First-principles data

RuCo₂Ni₂ [C2/m, #12] by SevenNet-l3i5 (machine-learned potential) (remark: without LO-TO splitting) => top zone-centre optical mode 276 cm-1
RbZnI₃ [C2/m, #12] by DFT (PBEsol) (remark: without LO-TO splitting) => top zone-centre optical mode 201 cm-1
Cs₂Pt₃Te₄ [Fmmm, #69] by PET-OMAD-S+D3(BJ) (machine-learned potential) (remark: doubtful: it relaxed to a cell whose proportions differ from the given one's by over 8%; without LO-TO splitting) => top zone-centre optical mode 208 cm-1
AuBiTe [P2₁3, #198] by DFT (PBEsol) (remark: without LO-TO splitting) => top zone-centre optical mode 130 cm-1
Sc₃SiN [P4/mbm, #127] by PET-OMAD-S (machine-learned potential) (remark: without LO-TO splitting) => top zone-centre optical mode 535 cm-1
ordered Mg₀.₅Zn₀.₅Sc [Fm-3m, #225] by PET-OMAD-S (machine-learned potential) (remark: without LO-TO splitting) => top zone-centre optical mode 277 cm-1
MgCu₃Ga₂ [P6₃/mmc, #194] by DFT (PBEsol) (remark: without LO-TO splitting) => top zone-centre optical mode 260 cm-1
ordered PdSe₀.₅S₁.₅ [P2₁, #4] by DFT (PBEsol) (remark: without LO-TO splitting) => top zone-centre optical mode 458 cm-1
ZrPtIn [F-43m, #216] by DFT (PBEsol) (remark: without LO-TO splitting) => top zone-centre optical mode 176 cm-1
SrB₂C₂ [I4/mcm, #140] by DFT (PBEsol) (remark: without LO-TO splitting) => top zone-centre optical mode 1259 cm-1
MgLaCu₂Ga₂ [P-3m1, #164] by MACE-MPA-0 (machine-learned potential) (remark: without LO-TO splitting) => top zone-centre optical mode 231 cm-1
NbFeNiGa [I-4m2, #119] by PET-OMat-S (machine-learned potential) (remark: without LO-TO splitting) => top zone-centre optical mode 254 cm-1